Task: estimate the r2SCAN result for Zr on Y's site next to interstitial O in cubic Y2O3 (Ia-3) (charge +1, C1 symmetry, atom: the defect's O, with 1 O, 1 Zr and 2 Y as neighbours).
Answer: single-atom (Einstein) wavenumber (stiffest axis, with all other atoms held) 686 cm-1, single-atom (Einstein) wavenumber (middle axis, with all other atoms held) 479 cm-1 and single-atom (Einstein) wavenumber (softest axis, with all other atoms held) 287 cm-1

Q: What does r2SCAN give for a Zn atom (bonded to 4 O; 3.94 Å from the defect) at an O vacancy with one H 2.4 Å away (charge -1; as H on metal; the missing O was bonded to 2 In and 2 Zn; the metals nearest to the vacant site are In at 1.8 Å, Zn at 2.2 Å, In at 2.4 Å, Zn at 2.4 Å and Zn at 3.5 Å) in amorphous InZnO_x (In/Zn = 1/2) (remark: such values missed their lab check; a learned potential made the glass; it may ionize in a larger cell; metals trap two of the electrons, and in HSE06 such forms are almost never as stable as charge +1)?
A: The quadrupole coupling C_Q of ⁶⁷Zn is -11.4 MHz and the field-gradient asymmetry η is 0.53.

Q: What does PBEsol on HSE06 geometries give for the point defect Si<sub>Al</sub> in theta-alumina (charge 0, spin 1/2, on the Al site with 4 O at a mean 1.77 Å, about C1 symmetry, nucleus: Al with 4 O at 1.77 to 1.83 Å, 2.56 Å from the atom with the most spin) (remark: this charge is never the stable one; the isotropic part lacks core polarization)?
A: The isotropic ²⁷Al hyperfine coupling a is 156 MHz and the axial ²⁷Al hyperfine coupling b (A∥ = a + 2b) is 13.3 MHz.

Task: estimate the r²SCAN on HSE06 geometries result for Al on In's site next to Al on In's site in bixbyite In2O3 (Ia-3) (charge +1, spin 1/2, on the In site with 6 O at a mean 2.18 Å and the In site with 6 O at a mean 2.19 Å, about C1 symmetry, nucleus: O with 1 Al at 1.88 Å and 2 In at 2.32 to 2.34 Å, with the most spin).
Answer: quadrupole coupling eQVzz/h of ¹⁷O -10.8 MHz and net spin on the atom (in its Voronoi cell) 0.650 electrons

Q: What does HSE06-D3(BJ)//r²SCAN+rVV10 give for the ligand transfer F* + Ga(CH3)3 → CH3* + GaF(CH3)2, which hands CH3 to a top Zr atom (originally bonded to 6 F) on beta-ZrF<sub>4</sub> (100) (A = 1.54 nm² per surface cell) (remark: r2SCAN+rVV10 missed its lab check on barriers; a higher saddle may lie on the way; a lower path may exist; a more strongly bound state lies off this path)?
A: The overall barrier (largest rise from any state to a later one, desorption included) is 1.88 eV.

Task: estimate the rev-vdW-DF2 result for H<sub>2</sub>_ads → 2 H_ads on Ir(111) (PF<sub>3</sub> precoverage = 2.9 nm⁻²) (lateral cell area: 1.03 nm²) (remark: this method missed its lab check on clean surfaces' barriers; a stray imaginary mode, so a lower structure may lie near; the saddle is mainly another motion than the bond's breaking).
Answer: activation barrier from the adsorbed reactant 0.13 eV, reverse activation barrier from the separately adsorbed products 0.97 eV and energy of the transition state relative to the gas-phase reactant 0.02 eV

Q: What does HSE06 give for P42/nmc tetragonal Hf<sub>0.5</sub>Zr<sub>0.5</sub>O<sub>2</sub> containing 12.5% yttrium and 6.25% molybdenum on the metal sites (relaxed lattice parameters and positions (zero stress), one Hf<sub>13</sub>Zr<sub>13</sub>Y<sub>4</sub>Mo<sub>2</sub>O<sub>64</sub> SQS, no configurational averaging) (remark: not checked against measurements; the tetragonal cell is distorted, and is tetragonal only on average)?
A: The shortest edge of the pseudocubic cell is 5.099 Å, the middle edge of the pseudocubic cell is 5.119 Å and the longest edge of the pseudocubic cell is 5.218 Å.

Task: estimate the HSE06 (partly with r²SCAN force constants) + T-matrix result for Mn on the C site in 4H-silicon carbide (P63mc) (4H, C(k) site, q = +2, 3 unpaired electrons, off-center Mn resembling an interstitial-vacancy pair) (remark: not checked against measurements; the defect's scattering is probably a little low; a charged defect's resonance can depend on the cell's size; leaves out scattering by the defect's spin or reorientation; from a small supercell, whose images affect the defect strongly).
Answer: lowest resonant phonon-scattering frequency (sharp or broad, from the scattering phase shifts) 4.1 THz

Task: estimate the HISS result for an O vacancy near the interface of SiO2 on the polar faces of 4H-SiC (model 3) (0.6 Å into the amorphous SiO2 from interface 2, the C face, (000-1), of 4H-SiC against SiO2, total charge +1, reaction: among the atoms of Si-H-C, a step that breaks C-H and Si-H and forms C-Si and O-H) (remark: one path at one site in one model; the reactants have a lower arrangement; the products have a lower arrangement; not checked against measurements).
Answer: reaction energy (final less initial state) -0.42 eV

Q: What does r2SCAN give for an O atom (bonded to 3 In and 1 Zn; 3.71 Å from the defect) at interstitial H (charge +1; as a hydroxyl; nearest metals Zn at 2.3 Å, Zn at 2.4 Å, In at 2.7 Å, Zn at 2.9 Å and In at 2.9 Å) in amorphous InZnO_x (In/Zn = 2/1) (remark: not checked against measurements; a learned potential made the glass; without the cell's charged background, about 0.2 eV higher per unit of positive charge; with the core hole its sign may differ)?
A: The initial-state O 1s binding-energy shift (relative to its element's mean in the defect-free film) is 0.33 eV and the initial-state O 1s binding-energy shift (relative to the same atom without the defect) is 0.16 eV.

Q: What does r²SCAN+rVV10 give for the band of the symmetric C-H stretch of CH3 bonded to C (2 modes per cell) at the reacting site after the step SiH3(NiPr2) → SiH3* + NiPr2* on uncovered (110) face of molybdenum (A<sub>cell</sub> = 1.1 nm²) (remark: the product may have lower forms)?
A: The mean length of the stretching bonds is 1.093 Å and the Cartesian force constant between the bond's two atoms (along the bond) is 29.8 eV/Å².

Q: What does HSE06 give for S on O's site in MgAl2O4 spinel (Fd-3m)?
A: The distance from the S atom to its nearest neighbour, O (charge +4) is 1.64 Å, the displacement of the S atom from the lattice site (charge +4) is 1.67 Å, the distance from the S atom to its nearest neighbour, O (charge +2) is 1.74 Å, the displacement of the S atom from the lattice site (charge +2) is 0.64 Å, the distance from the S atom to its nearest neighbour, Al (charge 0) is 2.23 Å and the displacement of the S atom from the lattice site (charge 0) is 0.35 Å.

Q: What does PBEsol ΔSCF on r²SCAN+rVV10 geometries give for a Sn atom (bonded to 4 N) of intact adsorbed Sn(NMe2)4 on F-terminated α-cristobalite SiO<sub>2</sub>(101) (4.9 F/nm²) (coverage 0.61 × 10¹⁴ cm⁻²) (remark: its lab check passed, but had no case like this; its calibration, in a metal, may not carry over)?
A: The core-level Sn 3d5/2 binding energy (from the vacuum level of the adsorbate-free surface, calibrated to one measured line) is 492.46 eV.

Task: estimate the r2SCAN result for an In atom (with a share of the trapped electrons; neighbours O at 2.15, 2.25, 2.27, 2.42 and 2.46 Å; nearest metal Ga at 2.98 Å; 1.86 Å from the defect) at an O vacancy (charge 0; the missing O was bonded to 2 In and 1 Ga; nearest metals In at 1.7 Å, In at 1.9 Å, Ga at 2.6 Å, Ga at 3.1 Å and Ga at 3.4 Å) in amorphous oxide with a metal composition of In:Ga:Zn = 3:2:1 (remark: such values missed their lab check, which had only other elements; a learned potential made the glass).
Answer: quadrupole coupling C_Q of ¹¹⁵In 126 MHz and field-gradient asymmetry η 0.79

Task: estimate the harmonic transition-state theory on r²SCAN+rVV10//rev-vdW-DF2 result for H loss from Si<sub>3</sub>H<sub>8</sub>* to give SiH<sub>3</sub>SiH<sub>2</sub>SiH<sub>2</sub>* and H* on the Si-terminated (210) facet of HfSi (axis convention b < c < a) (remark: the same calculation in rev-vdW-DF2 missed its lab check on barriers).
Answer: log10 of the reaction probability per collision from the gas (300 °C) 0.0

Task: estimate the DD-RSH-CAM result for the point defect As<sub>i</sub> in Zn<sub>3</sub>MgSe<sub>4</sub> (P-43m) (ordered alloy) (remark: the guest may have taken a host atom's site).
Answer: distance from the As atom to its nearest neighbour, Se (charge +3) 2.38 Å